Computed values

We ran optB88-vdW//rev-vdW-DF2 on AlH3* on Ir(111) (remark: the same calculation in rev-vdW-DF2 missed its lab check; a bond is so stretched that an adsorbate may be little more than its pieces) and found that its adsorption energy (negative values indicate binding) is -4.09 eV and its energy of formation from Al(s) and H2(g) is -2.88 eV.